First-principles data

compound, case, method, remark, result
amorphous In-Zn oxide (In:Zn = 1:1), "O atom (bonded to 1 In and 2 Zn at 1.87 to 2.00 Å), defect-free, quenched sample 1", r2SCAN, such values missed their lab check; a learned potential made the glass, C_Q(¹⁷O) 4.29 MHz; quadrupole asymmetry parameter η 0.54
electron-attachment-induced cleavage of vapor-phase AlCl(OH) into neutral Al(OH) and the atomic chlorine anion, -, CCSD(T)//ωB97X-D3(BJ), not checked against measurements, 0 K thermochemical limit for the reaction -0.58 eV